DFT results

a-In-Zn-O (cation ratio In:Zn = 1:5), Zn atom (neighbours O at 1.95, 1.96 and 1.99 Å; nearest metal Zn at 2.86 Å; 1.96 Å from the defect) at an O vacancy with one H 2.1 Å away (charge 0; as H on metal; the missing O was bonded to 4 Zn; the metals nearest to the vacant site are Zn at 1.9 Å, Zn at 2.0 Å, Zn at 2.1 Å, Zn at 2.4 Å and Zn at 2.7 Å) by HSE06 on r2SCAN geometries (remark: not checked against measurements; a learned potential made the glass; it may ionize in a larger cell; the isotropic part lacks core polarization; this form is never the stable one in HSE06) => contact hyperfine coupling to the Zn-67 nucleus 175 MHz, principal ⁶⁷Zn HFCC (smallest in magnitude) 167 MHz, ⁶⁷Zn hyperfine tensor eigenvalue of second-largest magnitude 168 MHz, ⁶⁷Zn hyperfine tensor eigenvalue of greatest magnitude 188 MHz
cubic GaSb (space group F-43m), pulled along [100] under a steady isostatic pressure of 4 GPa, otherwise free to deform, stress and strain zeroed after pressurization by r²SCAN => shortest Ga–Sb bond length at peak stress among bonds present in the unstrained crystal 2.74 angstrom, longest Ga-Sb distance at maximum stress among pairs that are neighbours in the undeformed lattice 2.74 angstrom